Bi₃TcO₇ (P2₁) / r2SCAN / site magnetic moment (max.) 1.15 μB / Js 0.15 T / magnitude of the spin polarization at the Fermi level 100 %